Calculated properties

Within r2SCAN, Ca$_7$B$_2$ (P31m) is found to have a calculated band gap of 0.00 eV.

NbTa$_2$LaN$_6$ (P2$_1$/c) was studied in r2SCAN, where its E$_{hull}$ (compound itself excluded from the hull) equals -6 meV per atom.

Within r²SCAN+rVV10, Nb$_2$Os$_2$Mg$_3$K$_7$O$_{12}$F$_9$ (P4/nmm) is found to have a maximum local magnetic moment of 1.03 μ_B, a magnetization of 0.00 T, an unsigned degree of spin polarisation at E$_F$ of 0.00 % and an energy of the lowest non-ferromagnetic order relative to the ferromagnetic state of -173 meV per magnetic atom.

VCr$_2$MnTe$_6$ (R-3) was studied in r2SCAN, where its atomic volume equals 26.1 Å³/atom.

Within r²SCAN+U, ilmenite-type VMnO$_3$ (P-1) is found to have a formation energy of -2.33 eV per atom.

A (110) slab of NFO (NiFe$_2$O$_4$) (Imma) was studied in r²SCAN+U (remark: may be polar), where its surface formation energy equals 1.56 J/m².

Within r²SCAN+rVV10, ZrSiSe$_4$ (Cmc2$_1$) is found to have a total magnetic moment per atom of 0.00 μB/atom.

Within r2SCAN, CoSn (R-3m) (remark: the magnetic order is undecided) is found to have a maximum local magnetic moment of 1.68 μ_B, a magnetization of 0.45 T, an unsigned degree of spin polarisation at E$_F$ of 28 % and an energy of the lowest non-ferromagnetic order relative to the ferromagnetic state of -1 meV per magnetic atom.

Nb$_2$Te$_5$ (P2/m) was studied in r²SCAN+rVV10, where its total magnetic moment per atom equals 0.00 μB/atom.

Within r²SCAN+U, RuFeCaO$_4$ (P2$_1$/c) is found to have a calculated band gap of 0.30 eV.

AuSc (Pm-3m) was studied in r2SCAN, where its G equals 41.8 GPa and its Young's modulus equals 112 GPa.

ThLa$_2$Si$_3$O$_{11}$ (Pn-3) (along: 1 0 0) was studied in r2SCAN, where its [100] ideal tensile strength equals 14.1 GPa and its critical tensile strain ε$_c$ at peak stress equals 28 %.

Within r²SCAN+U, Fe$_2$LiRbO$_4$ (P2$_1$/c) is found to have a ρ of 3.67 g cm⁻³ and an E$_{hull}$ (compound itself excluded from the hull) of 47 meV per atom.

Within r²SCAN+rVV10, K2NiC25N(PF6)F4 (P1) (remark: the magnetic order is undecided) is found to have a maximum local magnetic moment of 1.84 μ_B, a magnetization of 0.05 T, an unsigned degree of spin polarisation at E$_F$ of 68 % and an energy of the lowest non-ferromagnetic order relative to the ferromagnetic state of 0.0 meV per magnetic atom.

ZrAu$_2$OSe$_4$ (P1) was studied in r²SCAN+rVV10, where its formation energy equals -1.01 eV per atom.

Within r2SCAN, V6Mo13N20 (P-31m) is found to have a G of 249.7 GPa and a Young's modulus of 606 GPa.

Within r2SCAN, Ru$_2$CoTa (P4/mmm) is found to have a B$_0$ of 253 GPa.

germanium(IV) nitride (Ge$_3$N$_4$) (Cmmm) was studied in DD-r²SCANH with spin-orbit coupling, where its difference between the lowest direct and fundamental band gaps (E$_{dir}$ − E$_g$) in DD-r2SCANH equals 0.09 eV.

Within r2SCAN, CaTi2Te5 (C2/m) is found to have a formation energy of -1.05 eV per atom.

IrCaO$_3$F (Pn-3) was studied in r2SCAN, where its ρ equals 7.03 g cm⁻³, its E$_{hull}$ (compound itself excluded from the hull) equals 56 meV per atom, its E$_{coh}$ per atom equals 5.17 eV per atom and its total density of states (TDOS) at E$_F$ equals 0.19 per eV per atom.

BiW (P-3m1) was studied in r²SCAN+rVV10, where its formation energy equals 0.06 eV per atom.

copper(II) metasilicate (CuSiO$_3$) (Pbca) was studied in r²SCAN+U+rVV10, where its total magnetic moment per atom equals 0.00 μB/atom.

TaRh6Sb (P4/mmm) was studied in r2SCAN, where its ρ equals 12.93 g cm⁻³, its E$_{coh}$ per atom equals 5.86 eV per atom and its total density of states (TDOS) at E$_F$ equals 0.506 per eV per atom.

indium metal (In) (Fddd) (spin polarisation off) was studied in r2SCAN, where its ρ equals 7.07 g cm⁻³, its E$_{coh}$ per atom equals 2.41 eV per atom and its total density of states (TDOS) at E$_F$ equals 0.448 per eV per atom. As measured, In (I4/mmm) has a cohesive energy of 57 kcal/mol, or 2.47 eV per atom (0 K, sublimation energy). As measured, In (distorted ccp, I4/mmm) has a density of 7.31 g/cm³.

Within HSE06, GaMn$_2$SrAsO$_3$ (I4mm) is found to have a calculated band gap of 1.24 eV.

Within r2SCAN, Zr2CrB2 (P4/mbm) is found to have a total magnetic moment per atom of 0.00 μB/atom.

Within r2SCAN, D8m pentavanadium trisilicide(111) is found to have an E$_{vac}$ − E$_F$ of 4.40 eV.

Au$_2$Ca$_2$O$_3$ (Pmm2) was studied in r2SCAN, where its formation energy equals -1.88 eV per atom.

Within r2SCAN, Ti$_7$Si$_3$ (Im-3m) is found to have a formation energy of -0.40 eV per atom.

PtZr$_3$B$_3$ (Cmmm) was studied in r2SCAN, where its atomic volume equals 13.5 Å³/atom.

CuK$_2$Cl$_4$ (P4$_2$/mnm) was studied in r²SCAN+U, where its formation energy equals -1.58 eV per atom. Experimentally, CuK2Cl4 (phase not stated) has a formation enthalpy of -1104 kJ/mol, or -1.635 eV/atom (single crystal, 298.15 K).

SbTe$_2$IO$_{12}$ (P-1) was studied in diffusion Monte Carlo on cohesion (with LDA's fixed nodes, against r²SCAN+rVV10), where its cohesive energy correction ΔE$_{coh}$ from diffusion quantum Monte Carlo equals -0.36 eV per atom.